At the HSE06 (partly with r²SCAN force constants) + T-matrix and Boltzmann transport level, As_O in beta-gallium oxide (C2/m, #12) (3-coordinated O site shared by two Ga tetrahedra, net charge -1, arsenic shifted off the lattice site, phonon–carrier scattering omitted, N_defect = 1×10^20 cm^-3) (remark: the same calculation in r2SCAN missed its lab check on dopants that give free carriers; the defect's scattering is probably a little low) shows an average phonon-defect scattering rate at 1.5 THz of 12 ns⁻¹, an average phonon-defect scattering rate at 2 THz of 86 ns⁻¹, an average phonon-defect scattering rate at 3 THz of 130 ns⁻¹, an average phonon-defect scattering rate at 4 THz of 140 ns⁻¹ and an average phonon-defect scattering rate at 6 THz of 110 ns⁻¹.
According to r²SCAN + T-matrix and Boltzmann transport, H_i in m-hafnium oxide (net charge -1 per defect, number density 1 x 10^20/cm^3, scattering by free charge carriers excluded) (remark: this method missed its lab check on dopants that give free carriers; the defect's scattering is probably a little low; the host's anharmonic force constants fit less well than usual) has an average phonon-defect scattering rate at 1.5 THz of 2.5 ns⁻¹, an average phonon-defect scattering rate at 2 THz of 14 ns⁻¹, an average phonon-defect scattering rate at 3 THz of 38 ns⁻¹, an average phonon-defect scattering rate at 4 THz of 42 ns⁻¹, an average phonon-defect scattering rate at 6 THz of 60 ns⁻¹ and an average phonon-defect scattering rate at 8 THz of 88 ns⁻¹.
At the HSE06 (partly with r²SCAN force constants) + T-matrix and Boltzmann transport level, Li_i in beta-silicon nitride (net charge +1 per defect, number density 1 x 10^20/cm^3, scattering by free charge carriers excluded) (remark: the same calculation in r2SCAN missed its lab check on dopants that give free carriers; the defect's scattering is probably a little low; this method makes the pure crystal's conductivity far too high; rough, as an atom is too loosely held to be harmonic) shows an average phonon-defect scattering rate at 2 THz of 0.11 ns⁻¹, an average phonon-defect scattering rate at 3 THz of 79 ns⁻¹, an average phonon-defect scattering rate at 4 THz of 2.6 ns⁻¹, an average phonon-defect scattering rate at 6 THz of 7.7 ns⁻¹, an average phonon-defect scattering rate at 8 THz of 36 ns⁻¹ and an average phonon-defect scattering rate at 12 THz of 9.2 ns⁻¹.
At the PBEsol (partly with r²SCAN force constants) + T-matrix and Boltzmann transport level, C_O in α-alumina (q = +4, C relaxed off-site to a vacancy–interstitial-like geometry, no electron–phonon scattering, defect density 1e20 cm⁻³) (remark: the same calculation in r2SCAN missed its lab check on dopants that give free carriers; the defect's scattering is probably a little low) shows an average phonon-defect scattering rate at 2 THz of 3.6 ns⁻¹, an average phonon-defect scattering rate at 3 THz of 26 ns⁻¹, an average phonon-defect scattering rate at 4 THz of 150 ns⁻¹, an average phonon-defect scattering rate at 6 THz of 340 ns⁻¹, an average phonon-defect scattering rate at 8 THz of 310 ns⁻¹ and an average phonon-defect scattering rate at 12 THz of 290 ns⁻¹.
At the HSE06 (partly with r²SCAN force constants) + T-matrix and Boltzmann transport level, Ag_C in 4H-silicon carbide (4H phase, 1×10²⁰ cm⁻³ defects on C h sites, charge state +3, without free-carrier scattering) (remark: the same calculation in r2SCAN missed its lab check on dopants that give free carriers; the defect's scattering is probably a little low; from a small supercell, whose images affect the defect strongly) shows an average phonon-defect scattering rate at 2 THz of 160 ns⁻¹, an average phonon-defect scattering rate at 3 THz of 9.1 ns⁻¹, an average phonon-defect scattering rate at 4 THz of 12 ns⁻¹, an average phonon-defect scattering rate at 6 THz of 37 ns⁻¹, an average phonon-defect scattering rate at 8 THz of 120 ns⁻¹ and an average phonon-defect scattering rate at 12 THz of 140 ns⁻¹.
At the PBEsol (partly with r²SCAN force constants) + T-matrix and Boltzmann transport level, Nb_Si in c-silicon (defect density 1e20 cm-3, -1 charge state, 2 unpaired spins, electron-phonon scattering not included) (remark: the same calculation in r2SCAN missed its lab check on dopants that give free carriers; leaves out scattering by the defect's spin or reorientation; from a small supercell, whose images affect the defect strongly) shows an average phonon-defect scattering rate at 1 THz of 0.68 ns⁻¹, an average phonon-defect scattering rate at 1.5 THz of 8.1 ns⁻¹, an average phonon-defect scattering rate at 2 THz of 450 ns⁻¹, an average phonon-defect scattering rate at 3 THz of 210 ns⁻¹, an average phonon-defect scattering rate at 4 THz of 150 ns⁻¹ and an average phonon-defect scattering rate at 6 THz of 120 ns⁻¹.
According to HSE06 (partly with r²SCAN force constants) + T-matrix and Boltzmann transport, In_Al in wurtzite aluminum nitride (P6_3mc, #186) (uncharged defects, concentration 1×10^20 cm^-3) (remark: the same calculation in r2SCAN missed its lab check) has an average phonon-defect scattering rate at 2 THz of 2.4 ns⁻¹, an average phonon-defect scattering rate at 3 THz of 39 ns⁻¹, an average phonon-defect scattering rate at 4 THz of 500 ns⁻¹, an average phonon-defect scattering rate at 6 THz of 84 ns⁻¹, an average phonon-defect scattering rate at 8 THz of 69 ns⁻¹ and an average phonon-defect scattering rate at 12 THz of 72 ns⁻¹.
According to r²SCAN + T-matrix and Boltzmann transport, B_As in zinc-blende aluminum arsenide (net charge -2 per defect, number density 1 x 10^20/cm^3, scattering by free charge carriers excluded) (remark: this method missed its lab check on dopants that give free carriers; the defect's scattering is probably a little low) has an average phonon-defect scattering rate at 0.5 THz of 0.014 ns⁻¹, an average phonon-defect scattering rate at 1 THz of 0.25 ns⁻¹, an average phonon-defect scattering rate at 1.5 THz of 1.3 ns⁻¹, an average phonon-defect scattering rate at 2 THz of 4.4 ns⁻¹, an average phonon-defect scattering rate at 3 THz of 38 ns⁻¹ and an average phonon-defect scattering rate at 4 THz of 75 ns⁻¹.
According to PBEsol (partly with r²SCAN force constants) + T-matrix and Boltzmann transport, H_i in zinc-blende Ge0.5Si0.5 (F-43m, #216) (ordered structure, +1 charge state, defect concentration 1×10²⁰ cm⁻³, electron-phonon scattering neglected) (remark: the same calculation in r2SCAN missed its lab check on dopants that give free carriers; the real, disordered material conducts heat much less well; rough, as an atom is too loosely held to be harmonic) has an average phonon-defect scattering rate at 0.5 THz of 0.0033 ns⁻¹, an average phonon-defect scattering rate at 1 THz of 0.069 ns⁻¹, an average phonon-defect scattering rate at 1.5 THz of 1.8 ns⁻¹, an average phonon-defect scattering rate at 2 THz of 80 ns⁻¹, an average phonon-defect scattering rate at 3 THz of 35 ns⁻¹ and an average phonon-defect scattering rate at 4 THz of 18 ns⁻¹.
According to r²SCAN + T-matrix and Boltzmann transport, Sb_Ga in zinc-blende gallium arsenide (F-43m, #216) (uncharged defects, concentration 1×10^20 cm^-3) (remark: this method missed its lab check; rough, as its electronic state depends on the k-points) has an average phonon-defect scattering rate at 0.5 THz of 1.5 ns⁻¹, an average phonon-defect scattering rate at 1 THz of 100 ns⁻¹, an average phonon-defect scattering rate at 1.5 THz of 120 ns⁻¹, an average phonon-defect scattering rate at 2 THz of 100 ns⁻¹, an average phonon-defect scattering rate at 3 THz of 57 ns⁻¹ and an average phonon-defect scattering rate at 4 THz of 13 ns⁻¹.
According to r²SCAN + T-matrix and Boltzmann transport, Sb_Zn in wurtzite zinc oxide (net charge +3 per defect, number density 1 x 10^20/cm^3, scattering by free charge carriers excluded) (remark: this method missed its lab check on dopants that give free carriers; the defect's scattering is probably a little low; the change in the bonds probably reaches beyond the atoms calculated) has an average phonon-defect scattering rate at 1.5 THz of 86 ns⁻¹, an average phonon-defect scattering rate at 2 THz of 40 ns⁻¹, an average phonon-defect scattering rate at 3 THz of 110 ns⁻¹ and an average phonon-defect scattering rate at 4 THz of 93 ns⁻¹.
At the HSE06 (partly with r²SCAN force constants) + T-matrix and Boltzmann transport level, C_i in cubic boron arsenide (F-43m, #216) (charge state +1, 1 unpaired electron, free-carrier scattering neglected, defect concentration 1 × 10²⁰ cm⁻³) (remark: the same calculation in r2SCAN missed its lab check on dopants that give free carriers; leaves out scattering by the defect's spin or reorientation; from a small supercell, whose images affect the defect strongly) shows an average phonon-defect scattering rate at 1.5 THz of 0.74 ns⁻¹, an average phonon-defect scattering rate at 2 THz of 3.0 ns⁻¹, an average phonon-defect scattering rate at 3 THz of 39 ns⁻¹, an average phonon-defect scattering rate at 4 THz of 96 ns⁻¹, an average phonon-defect scattering rate at 6 THz of 48 ns⁻¹ and an average phonon-defect scattering rate at 8 THz of 32 ns⁻¹.
At the HSE06 (partly with r²SCAN force constants) + T-matrix and Boltzmann transport level, Mg_Sn in rutile tin dioxide (P4_2/mnm, #136) (net charge -2 per defect, number density 1 x 10^20/cm^3, scattering by free charge carriers excluded) (remark: the same calculation in r2SCAN missed its lab check on dopants that give free carriers; the defect's scattering is probably a little low) shows an average phonon-defect scattering rate at 1.5 THz of 0.91 ns⁻¹, an average phonon-defect scattering rate at 2 THz of 2.8 ns⁻¹, an average phonon-defect scattering rate at 3 THz of 18 ns⁻¹, an average phonon-defect scattering rate at 4 THz of 51 ns⁻¹, an average phonon-defect scattering rate at 6 THz of 92 ns⁻¹ and an average phonon-defect scattering rate at 8 THz of 79 ns⁻¹.
According to PBEsol (partly with r²SCAN force constants) + T-matrix and Boltzmann transport, F_O in periclase (magnesium oxide) (net charge +1 per defect, number density 1 x 10^20/cm^3, scattering by free charge carriers excluded) (remark: the same calculation in r2SCAN missed its lab check on dopants that give free carriers; the defect's scattering is probably a little low) has an average phonon-defect scattering rate at 2 THz of 0.35 ns⁻¹, an average phonon-defect scattering rate at 3 THz of 1.7 ns⁻¹, an average phonon-defect scattering rate at 4 THz of 4.3 ns⁻¹, an average phonon-defect scattering rate at 6 THz of 16 ns⁻¹, an average phonon-defect scattering rate at 8 THz of 64 ns⁻¹ and an average phonon-defect scattering rate at 12 THz of 99 ns⁻¹.
According to r²SCAN + T-matrix and Boltzmann transport, Ge on Zn's site in ZnInGaO4 (R3m) (ordered model, charge +2, no free-carrier scattering, 1e20 defects/cm³) (remark: this method missed its lab check on dopants that give free carriers; the defect's scattering is probably a little low; the real, disordered material conducts heat much less well) has an average phonon-defect scattering rate at 0.5 THz of 0.029 ns⁻¹, an average phonon-defect scattering rate at 1 THz of 0.53 ns⁻¹, an average phonon-defect scattering rate at 1.5 THz of 3.7 ns⁻¹, an average phonon-defect scattering rate at 2 THz of 28 ns⁻¹, an average phonon-defect scattering rate at 3 THz of 42 ns⁻¹ and an average phonon-defect scattering rate at 4 THz of 61 ns⁻¹.
According to PBEsol (partly with r²SCAN force constants) + T-matrix and Boltzmann transport, Cu_C in carbon (C) (Fd-3m, #227) (neutral defect with 3 unpaired electrons, concentration 1 × 10²⁰ cm⁻³) (remark: the same calculation in r2SCAN missed its lab check; leaves out scattering by the defect's spin or reorientation; from a small supercell, whose images affect the defect strongly) has an average phonon-defect scattering rate at 4 THz of 2.1 ns⁻¹, an average phonon-defect scattering rate at 6 THz of 77 ns⁻¹, an average phonon-defect scattering rate at 8 THz of 300 ns⁻¹, an average phonon-defect scattering rate at 12 THz of 53 ns⁻¹, an average phonon-defect scattering rate at 16 THz of 100 ns⁻¹ and an average phonon-defect scattering rate at 24 THz of 100 ns⁻¹.
At the PBEsol (partly with r²SCAN force constants) + T-matrix and Boltzmann transport level, Ge_Ga in zinc-blende gallium antimonide (net charge +1 per defect, number density 1 x 10^20/cm^3, scattering by free charge carriers excluded) (remark: the same calculation in r2SCAN missed its lab check on dopants that give free carriers; the defect's scattering is probably a little low; the change in the bonds probably reaches beyond the atoms calculated; the host's gap nearly or wholly closes in this functional) shows an average phonon-defect scattering rate at 0.5 THz of 0.0031 ns⁻¹, an average phonon-defect scattering rate at 1 THz of 0.085 ns⁻¹, an average phonon-defect scattering rate at 1.5 THz of 6.9 ns⁻¹, an average phonon-defect scattering rate at 2 THz of 4.5 ns⁻¹ and an average phonon-defect scattering rate at 3 THz of 0.78 ns⁻¹.
At the r²SCAN + T-matrix and Boltzmann transport level, Al_In in wurtzite indium nitride (P6_3mc, #186) (uncharged defects, concentration 1×10^20 cm^-3) (remark: this method missed its lab check) shows an average phonon-defect scattering rate at 0.5 THz of 0.020 ns⁻¹, an average phonon-defect scattering rate at 1 THz of 0.31 ns⁻¹, an average phonon-defect scattering rate at 1.5 THz of 1.5 ns⁻¹, an average phonon-defect scattering rate at 2 THz of 4.7 ns⁻¹, an average phonon-defect scattering rate at 3 THz of 34 ns⁻¹ and an average phonon-defect scattering rate at 4 THz of 58 ns⁻¹.
According to HSE06 (partly with r²SCAN force constants) + T-matrix and Boltzmann transport, Co on In's site in zinc-blende InP (F-43m) (charge -1, 3 unpaired electrons, no free-carrier scattering, 1e20 defects/cm³) (remark: the same calculation in r2SCAN missed its lab check on dopants that give free carriers; the defect's scattering is probably a little low; leaves out scattering by the defect's spin or reorientation) has an average phonon-defect scattering rate at 0.5 THz of 0.022 ns⁻¹, an average phonon-defect scattering rate at 1 THz of 0.43 ns⁻¹, an average phonon-defect scattering rate at 1.5 THz of 3.0 ns⁻¹, an average phonon-defect scattering rate at 2 THz of 19 ns⁻¹ and an average phonon-defect scattering rate at 3 THz of 73 ns⁻¹.
According to PBEsol (partly with r²SCAN force constants) + T-matrix and Boltzmann transport, Sn_Ga in zinc-blende gallium phosphide (net charge +1 per defect, number density 1 x 10^20/cm^3, scattering by free charge carriers excluded) (remark: the same calculation in r2SCAN missed its lab check on dopants that give free carriers; the defect's scattering is probably a little low) has an average phonon-defect scattering rate at 0.5 THz of 0.0063 ns⁻¹, an average phonon-defect scattering rate at 1 THz of 0.13 ns⁻¹, an average phonon-defect scattering rate at 1.5 THz of 1.1 ns⁻¹, an average phonon-defect scattering rate at 2 THz of 11 ns⁻¹ and an average phonon-defect scattering rate at 3 THz of 30 ns⁻¹.